With r2SCAN+rVV10, we obtain for wurtzite AlN co-doped with Ca (16.7% of cation sites) and Si (16.7% of cation sites) ((0001)-oriented film at -2% biaxial strain, single Al32Ca8Si8N48 special quasirandom structure) (remark: this method missed its lab check; functionals disagree widely) a kt2 (electromechanical coupling) of 1.3 %.
Calculations on gaseous As(SH)3⁺ (doublet, cation of: tris(sulfanyl)arsine) with ωB97X-D3(BJ) yield a ZPE of 0.814 eV, a lowest harmonic frequency of 124 cm⁻¹ and a highest normal-mode frequency (harmonic) of 2714 cm⁻¹.